{"compound": "rutile GeO2", "space_group": "P42/mnm", "system": "Ru on Ge's site, charge +1, spin 3/2, about D2h symmetry", "method": "DD-PBE0 on HSE06 geometries", "total spin population on the Ge atoms [electrons]": 0.04, "total spin population on the O atoms [electrons]": 0.86, "total spin population on the Ru atoms [electrons]": 2.10}